Simulation summary

Task: estimate the r2SCAN result for an O monovacancy close to the am-Al2O3/beta-Ga2O3(-201) heterointerface (1.1 Å into the β-Ga2O3 from interface 1) (remark: one site in one model; a metastable level in HSE06; the same calculation in HSE06 missed its lab check).
Answer: (+2/+1) charge transition level above the VBM of β-Ga2O3 1.73 eV and (+1/0) charge transition level above the VBM of β-Ga2O3 1.14 eV